DFT results

[Sn(C2H4NO2)(OH)4]- (solvent: water), octahedral, singlet, ligand bound by 1 amine N and 1 carboxyl O; ligand, in any protonation state: glycinate
functional: ωB97M-V/SMD//B3LYP-D4 with no outer waters
WBI of the Sn–O bond to the ligand's carboxyl group: 0.35
ligand amine N–Sn Wiberg bond order: 0.35
smallest Sn–O(hydroxide) Wiberg bond index (WBI): 0.55
max. WBI(Sn–OH): 0.57